pristine TiN(100), N atom (bonded to 3 C, and to Ti of the surface) of intact adsorbed NMe3, 0.86 nm⁻² coverage by RPBE ΔSCF on r2SCAN+rVV10 geometries (remark: its lab check passed, but had no case like this; the hole is probably overscreened in this small cell) => core-level N 1s binding energy (from the Fermi level, calibrated to one measured line) 401.37 eV, core-level N 1s binding-energy shift (relative to the substrate's own line) 4.15 eV
bare Mo(110), N atom (in C4H12N2Sn; bonded to 2 C and Sn, and to Mo of the surface) of reacted Sn(NMe2)4 (split into C4H12N2Sn (on Mo) and 2 × C2H6N (on Mo)), coverage 0.89 per nm² by RPBE ΔSCF on r2SCAN+rVV10 geometries (remark: its lab check passed, but had no case like this; other products may be lower) => core-level N 1s binding energy (from the Fermi level, calibrated to one measured line) 398.45 eV
(2×2)-O/Ru(0001) (0.25 ML, hcp hollow), N atom (bonded to N, and to Ru of the surface) of intact adsorbed N2, 0.99 nm⁻² coverage by PBEsol ΔSCF on r2SCAN+rVV10 geometries => core-level N 1s binding energy (from the Fermi level, calibrated to one measured line) 400.26 eV
amorphous InGaZnO4 with 6.9 OH per nm², N atom (in C8H25N4Sn; bonded to 2 C and Sn, and to Ga of the surface) of reacted Sn(NMe2)4 (turned into C8H25N4Sn (with H from the slab, on Ga and O)), coverage 0.86 per nm² by HSE06 ΔSCF on r2SCAN+rVV10 geometries (remark: its lab check passed, but had no case like this; one small patch, and a learned potential made the glass; the surface is metastable, as it has a lower form; other products may be lower) => core-level N 1s binding energy (from the vacuum level of the adsorbate-free surface, calibrated to one measured line) 404.10 eV
OH-terminated amorphous SiO2 (4.1 OH nm⁻²), N atom (in C2H8NSi; bonded to 2 C and Si; accepting an H bond from O) of the adsorbed product of the step O-SiH(NMe2)2* → O-SiH2(NMe2)* + MeN=CH2 (earlier: SiH(NMe2)3 binds at O-H and loses NMe2 as HNMe2), 0.69 nm⁻² coverage by HSE06 ΔSCF on r2SCAN+rVV10 geometries (remark: its lab check passed, but had no case like this; one small patch, and a learned potential made the glass; the surface is metastable, as it has a lower form; the product may have lower forms) => core-level N 1s binding energy (from the vacuum level of the adsorbate-free surface, calibrated to one measured line) 404.86 eV
OH-terminated amorphous HfO2 (6.7 OH nm⁻²), N atom (bonded to H and 2 C, and to Hf of the surface) of intact adsorbed HNMe2, 0.84 nm⁻² coverage by PBEsol ΔSCF on r2SCAN+rVV10 geometries (remark: its lab check passed, but had no case like this; one small patch, and a learned potential made the glass) => core-level N 1s binding energy (from the vacuum level of the adsorbate-free surface, calibrated to one measured line) 404.77 eV
bare Cu(111), N atom (in C6H6N; bonded to H and C, and to 2 Cu of the surface) of the adsorbed product of the step aniline → NHPh* + H* (aniline dissociates at a bond to H), coverage 1.14 per nm² by RPBE ΔSCF on r2SCAN+rVV10 geometries (remark: its lab check passed, but had no case like this; the product may have lower forms) => core-level N 1s binding energy (from the Fermi level, calibrated to one measured line) 397.88 eV
amorphous HfO2 between TiN(001) electrodes with 5.2 more O per nm², N atom (bonded to 6 Ti at 2.08 to 2.16 Å; 3.0 Å from the defect's centre; 2.2 Å into the electrode from the electrode's outer plane) at an N vacancy (4.3 Å into the electrode from the electrode's outer plane) in a stack by PBEsol ΔSCF on r2SCAN geometries (remark: atoms' shifts narrowly missed their lab check; one small model of the interface; the stack has a lower, rebuilt form; includes a wider rearrangement of the stack) => core-level N 1s binding energy (from the Fermi level, calibrated to one measured line) 397.43 eV, core-level N 1s binding-energy shift (relative to the mean line inside the electrode without the defect) -0.06 eV, initial-state part of the N 1s shift (relative to the mean line inside the electrode without the defect) -0.04 eV, final-state (screening) part of the N 1s shift (relative to the mean line inside the electrode without the defect) -0.02 eV
gaseous tris(dimethylamino)silane (SiH(NMe2)3), N atom (bonded to 2 C and Si; one of 3 alike), free gas-phase molecule by HSE06 ΔSCF on r2SCAN+rVV10 geometries => core-level N 1s binding energy (from the vacuum level, calibrated to one measured line) 403.79 eV, core-level N 1s binding-energy shift (relative to N bonded to 3 H in gaseous NH3) -1.73 eV
GaN(10-10) with 1 ML of NH2 on Ga and 1 ML of H on N (1 ML = one per top-layer atom of that element), surface N atom (bonded to 2 H and Ga; accepting 2 H bonds from N, donating an H bond to N; level with the surface's top heavy atom; one of 6 alike) by HSE06 ΔSCF on r2SCAN+rVV10 geometries (remark: its lab check passed, but had no case like this) => core-level N 1s binding energy (from the vacuum level, calibrated to one measured line) 402.01 eV, core-level N 1s binding-energy shift (relative to the substrate's own line) 0.83 eV
bilayer of a-HfO2 on top of a-InGaZn4O7, added N atom (bonded to 2 O at 1.39 to 1.47 Å and 1 Ga at 1.96 Å; 0.5 Å into the amorphous HfO2 from the interface) at an O vacancy with added NH (charge +4; 0.4 Å into the amorphous InGaZn4O7 from the interface) in a stack by PBEsol ΔSCF on HSE06 geometries (remark: atoms' shifts narrowly missed their lab check; one small model of the interface; includes a wider rearrangement of the stack; atoms move off their sites; the passivant doesn't stay bonded at the defect) => core-level N 1s binding energy (from the valence band maximum of amorphous InGaZn4O7, calibrated to one measured line) 399.63 eV
clean α-Al2O3(0001), N atom (bonded to 2 N, and to Al of the surface) of intact adsorbed benzotriazole, 0.73 nm⁻² coverage by PBEsol ΔSCF on r2SCAN+rVV10 geometries (remark: its lab check passed, but had no case like this) => core-level N 1s binding energy (from the vacuum level of the adsorbate-free surface, calibrated to one measured line) 406.39 eV
TiN(111)/o-Hf0.5Zr0.5O2/TiN(111) capacitor, N atom (bonded to 3 Ti at 2.10 to 2.15 Å and 2 Zr at 2.15 to 2.19 Å; 3.6 Å from the defect's centre; 1.3 Å outside the electrode's outer plane that the polarization points towards) at Al on Ti's site (in the electrode's outer plane that the polarization points towards) in a stack by r2SCAN ΔSCF (remark: atoms' shifts narrowly missed their lab check; one small model of the interface; includes a wider rearrangement of the stack; atoms move off their sites; the stack's own moments are left out) => core-level N 1s binding energy (from the Fermi level, calibrated to one measured line) 397.11 eV, core-level N 1s binding-energy shift (relative to the mean line inside the electrode without the defect) 0.04 eV
monoclinic-phase HfO2(001) capacitor with TaN(001) electrodes, N atom (bonded to 4 Ta at 2.06 to 2.20 Å; in the electrode's outer plane) in a stack by PBEsol ΔSCF on r2SCAN geometries (remark: atoms' shifts narrowly missed their lab check; one small model of the interface; the stack has a lower, rebuilt form) => core-level N 1s binding energy (from the Fermi level, calibrated to one measured line) 397.39 eV, core-level N 1s binding-energy shift (relative to the mean line inside the electrode) -0.62 eV, initial-state part of the N 1s shift (relative to the mean line inside the electrode) -0.59 eV, final-state (screening) part of the N 1s shift (relative to the mean line inside the electrode) -0.03 eV
gaseous (tert-butylimido)tris(diethylamido)tantalum (Ta(NtBu)(NEt2)3), N atom (bonded to C and Ta), free gas-phase molecule by r2SCAN ΔSCF on r2SCAN+rVV10 geometries (remark: its lab check passed, but lacked some of these elements) => core-level N 1s binding energy (from the vacuum level, calibrated to one measured line) 401.56 eV, core-level N 1s binding-energy shift (relative to N bonded to 3 H in gaseous NH3) -3.96 eV, initial-state part of the N 1s shift (relative to N bonded to 3 H in gaseous NH3) -0.99 eV, final-state (screening) part of the N 1s shift (relative to N bonded to 3 H in gaseous NH3) -2.97 eV
bare cubic TaN(100), distorted, surface N atom (bonded to 5 Ta, and to Mo of the adsorbate; 0.6 Å below the adsorbate-free surface's top heavy atom) beside intact adsorbed MoF6, coverage 0.65 per nm² by PBEsol ΔSCF on r2SCAN+rVV10 geometries (remark: its lab check passed, but had no case like this; the thin slab distorts; the surface is metastable, as it has a lower form; the slab is probably too thin, so it may be 0.4 eV off; at best metastable, as a reacted form is lower) => core-level N 1s binding energy (from the Fermi level, calibrated to one measured line) 397.95 eV, core-level N 1s binding-energy shift (relative to the substrate's own line) -0.69 eV